Simulation summary

[r2SCAN molecular dynamics] GaSb (F-43m), recoiling Ga atom, bonded to 4 Sb, 144-atom cell at 0 K, kicked along [-1 0.15 0.55], 46° from pointing at a bonded neighbour, on a line that passes 1.2 Å from the Sb atom 4.9 Å ahead, one trajectory after a recoil of 27.1 eV: number of surviving Ga vacancies = 0.00, number of surviving Sb vacancies = 1, residual misplaced atom count (interstitial, shifted or anti-site) = 2, number of replacement atoms (excluding antisites) = 0.00, final PKA displacement = 0.1 Å